PtAg3 (space group Pm-3m, cubic) by GGA-PBEsol → density 13.37 g/cc, average nearest-neighbour interatomic distance 2.835 angstrom, a-axis length 4.009 angstrom, mean Ag-site bond distance (CN = 12) 2.835 angstrom
B2 YRh (space group Pm-3m, cubic), -0.75% strain applied along the [001] axis by GGA-PBEsol → density 8.239 g/cc, average nearest-neighbour interatomic distance 2.928 angstrom, minimum distance from Y to its nearest neighbors 2.928 angstrom, longest Y–X distance (X = first-shell neighbor) 2.928 angstrom, mean transverse strain ε_trans 0.363 %
NbMo2 (space group I4/mmm) by GGA-PBE → density 9.556 g/cc, average nearest-neighbour interatomic distance 2.758 angstrom, a-axis length 3.202 angstrom, unit cell dimension c 9.653 angstrom, mean Nb-site bond distance (CN = 8) 2.798 angstrom
MgHg4Se3Te2 (space group R3m, rhombohedral) by GGA-PBEsol → density 7.132 g/cc, average nearest-neighbour interatomic distance 2.681 angstrom, a-axis length 4.435 angstrom, unit cell dimension c 54.09 angstrom, mean Hg-site bond distance (CN = 4) 2.726 angstrom
Sc2AlGaO6 (space group R3, rhombohedral) by GGA-PBEsol → density 4.544 g/cc, average nearest-neighbour interatomic distance 1.945 angstrom, a-axis length 5.103 angstrom, unit cell dimension c 13.74 angstrom, mean Sc-site bond distance (CN = 6) 2.118 angstrom
wurtzite AlSb by GGA-PBEsol → density 4.212 g/cc, average nearest-neighbour interatomic distance 2.668 angstrom, a-axis length 4.349 angstrom, unit cell dimension c 7.160 angstrom, mean Sb-site bond distance (CN = 4) 2.671 angstrom; vs measured: AlSb (F-43m): density 4218 kg/m³, or 4.218 g/cm³ (298 K)
C3Si3N8 (space group Pm) by GGA-PBEsol → density 3.326 g/cc, average nearest-neighbour interatomic distance 1.546 angstrom, a-axis length 6.940 angstrom, b 2.705 angstrom, unit cell dimension c 7.015 angstrom, conventional unit cell angle β 118.2 deg
NaBr (space group P63/mmc), started as wurtzite by GGA-PBE → density 2.565 g/cc, average nearest-neighbour interatomic distance 2.921 angstrom, a-axis length 5.060 angstrom, unit cell dimension c 6.008 angstrom, d_min(Na–any atom) 2.921 angstrom; vs measured: NaBr (cubic, Fm-3m): density 3.203 g/cm³ (298 K)